Calculated properties

According to r²SCAN, K2GdF5 (Pnma, no. 62) has a √⟨u²⟩ per Cartesian component for K at 0 K of 0.060 Å, a √⟨u²⟩ per Cartesian component for Gd at 0 K of 0.035 Å and a √⟨u²⟩ per Cartesian component for F at 0 K of 0.068 Å. According to r²SCAN, AgMgIrF6 (P-31c) has a √⟨u²⟩ per Cartesian component for Ag at 0 K of 0.046 Å, a √⟨u²⟩ per Cartesian component for Mg at 0 K of 0.055 Å, a √⟨u²⟩ per Cartesian component for Ir at 0 K of 0.033 Å and a √⟨u²⟩ per Cartesian component for F at 0 K of 0.065 Å. According to r²SCAN, Ba2AgScO4 (P4/mmm) has a √⟨u²⟩ per Cartesian component for Ag at 0 K of 0.042 Å, a √⟨u²⟩ per Cartesian component for Ba at 0 K of 0.037 Å, a √⟨u²⟩ per Cartesian component for Sc at 0 K of 0.041 Å and a √⟨u²⟩ per Cartesian component for O at 0 K of 0.065 Å. At the r²SCAN level, Mn3Pd20P6 (Fm-3m) shows a √⟨u²⟩ per Cartesian component for Mn at 0 K of 0.055 Å, a √⟨u²⟩ per Cartesian component for Pd at 0 K of 0.040 Å and a √⟨u²⟩ per Cartesian component for P at 0 K of 0.046 Å. At the r²SCAN level, Ba3NF3 (P2_1/m, no. 11) shows a √⟨u²⟩ per Cartesian component for Ba at 0 K of 0.040 Å, a √⟨u²⟩ per Cartesian component for N at 0 K of 0.075 Å and a √⟨u²⟩ per Cartesian component for F at 0 K of 0.072 Å. At the r²SCAN level, La3Re2O10 (C2/m, no. 12) shows a √⟨u²⟩ per Cartesian component for La at 0 K of 0.035 Å, a √⟨u²⟩ per Cartesian component for Re at 0 K of 0.026 Å and a √⟨u²⟩ per Cartesian component for O at 0 K of 0.057 Å. According to r²SCAN, Li4Sm3Ge4 (Immm, no. 71) has a √⟨u²⟩ per Cartesian component for Li at 0 K of 0.083 Å, a √⟨u²⟩ per Cartesian component for Sm at 0 K of 0.035 Å and a √⟨u²⟩ per Cartesian component for Ge at 0 K of 0.043 Å. At the r²SCAN level, Zn3As2O6 (Pbam, no. 55) shows a √⟨u²⟩ per Cartesian component for Zn at 0 K of 0.045 Å, a √⟨u²⟩ per Cartesian component for As at 0 K of 0.041 Å and a √⟨u²⟩ per Cartesian component for O at 0 K of 0.064 Å. According to r2SCAN+U, Ni2SiO4 (Pnma, no. 62) has a √⟨u²⟩ per Cartesian component for Ni at 0 K of 0.039 Å, a √⟨u²⟩ per Cartesian component for Si at 0 K of 0.040 Å and a √⟨u²⟩ per Cartesian component for O at 0 K of 0.052 Å. According to r2SCAN+U, Ca2FeAlO5 (Ima2, no. 46) has a √⟨u²⟩ per Cartesian component for Ca at 0 K of 0.049 Å, a √⟨u²⟩ per Cartesian component for Fe at 0 K of 0.040 Å, a √⟨u²⟩ per Cartesian component for Al at 0 K of 0.043 Å and a √⟨u²⟩ per Cartesian component for O at 0 K of 0.058 Å. According to r²SCAN, Y5Ni2Bi (I4/mcm) has a √⟨u²⟩ per Cartesian component for Y at 0 K of 0.046 Å, a √⟨u²⟩ per Cartesian component for Ni at 0 K of 0.052 Å and a √⟨u²⟩ per Cartesian component for Bi at 0 K of 0.035 Å. At the r²SCAN level, Ba3AgBiO6 (R-3c) shows a √⟨u²⟩ per Cartesian component for Ag at 0 K of 0.054 Å, a √⟨u²⟩ per Cartesian component for Ba at 0 K of 0.037 Å, a √⟨u²⟩ per Cartesian component for Bi at 0 K of 0.028 Å and a √⟨u²⟩ per Cartesian component for O at 0 K of 0.065 Å. According to r²SCAN, arsenopyrite-type FeAsTe has a √⟨u²⟩ per Cartesian component for Fe at 0 K of 0.036 Å, a √⟨u²⟩ per Cartesian component for As at 0 K of 0.036 Å and a √⟨u²⟩ per Cartesian component for Te at 0 K of 0.031 Å. At the r²SCAN level, double perovskite Sr2CaIrO6 shows a √⟨u²⟩ per Cartesian component for Sr at 0 K of 0.042 Å, a √⟨u²⟩ per Cartesian component for Ca at 0 K of 0.043 Å, a √⟨u²⟩ per Cartesian component for Ir at 0 K of 0.026 Å and a √⟨u²⟩ per Cartesian component for O at 0 K of 0.059 Å. According to r²SCAN, MgHfO3 (R-3, no. 148) has a √⟨u²⟩ per Cartesian component for Mg at 0 K of 0.050 Å, a √⟨u²⟩ per Cartesian component for Hf at 0 K of 0.028 Å and a √⟨u²⟩ per Cartesian component for O at 0 K of 0.053 Å. At the r²SCAN level, antiperovskite Li3OBr (Pm-3m) shows a √⟨u²⟩ per Cartesian component for Li at 0 K of 0.091 Å, a √⟨u²⟩ per Cartesian component for O at 0 K of 0.059 Å and a √⟨u²⟩ per Cartesian component for Br at 0 K of 0.046 Å. At the r²SCAN level, CuIn4SnS8 (R3m) shows a √⟨u²⟩ per Cartesian component for Cu at 0 K of 0.056 Å, a √⟨u²⟩ per Cartesian component for In at 0 K of 0.041 Å, a √⟨u²⟩ per Cartesian component for Sn at 0 K of 0.041 Å and a √⟨u²⟩ per Cartesian component for S at 0 K of 0.053 Å. According to r²SCAN, NaH (Fm-3m) has a √⟨u²⟩ per Cartesian component for Na at 0 K of 0.071 Å and a √⟨u²⟩ per Cartesian component for H at 0 K of 0.155 Å. At the r2SCAN+U+rVV10 level, Mg3CoCl8 (R-3m, no. 166) shows a √⟨u²⟩ per Cartesian component for Mg at 0 K of 0.061 Å, a √⟨u²⟩ per Cartesian component for Co at 0 K of 0.050 Å and a √⟨u²⟩ per Cartesian component for Cl at 0 K of 0.056 Å. At the r²SCAN level, RbCrUO6(OH)·H2O (P2_1/c, no. 14) shows a √⟨u²⟩ per Cartesian component for Rb at 0 K of 0.060 Å, a √⟨u²⟩ per Cartesian component for Cr at 0 K of 0.044 Å, a √⟨u²⟩ per Cartesian component for U at 0 K of 0.033 Å, a √⟨u²⟩ per Cartesian component for O at 0 K of 0.073 Å and a √⟨u²⟩ per Cartesian component for H at 0 K of 0.150 Å. At the r²SCAN level, Li2CdSiS4 (Pmn2_1, no. 31) shows a √⟨u²⟩ per Cartesian component for Li at 0 K of 0.092 Å, a √⟨u²⟩ per Cartesian component for Cd at 0 K of 0.047 Å, a √⟨u²⟩ per Cartesian component for Si at 0 K of 0.049 Å and a √⟨u²⟩ per Cartesian component for S at 0 K of 0.055 Å. At the r²SCAN level, MnAlSi (I4mm) shows a √⟨u²⟩ per Cartesian component for Mn at 0 K of 0.034 Å, a √⟨u²⟩ per Cartesian component for Al at 0 K of 0.046 Å and a √⟨u²⟩ per Cartesian component for Si at 0 K of 0.045 Å. According to r²SCAN, monoclinic HfO2 has a √⟨u²⟩ per Cartesian component for Hf at 0 K of 0.026 Å and a √⟨u²⟩ per Cartesian component for O at 0 K of 0.052 Å. According to r²SCAN, Sc2Co3Si (P6_3/mmc, no. 194) has a √⟨u²⟩ per Cartesian component for Sc at 0 K of 0.045 Å, a √⟨u²⟩ per Cartesian component for Co at 0 K of 0.040 Å and a √⟨u²⟩ per Cartesian component for Si at 0 K of 0.048 Å.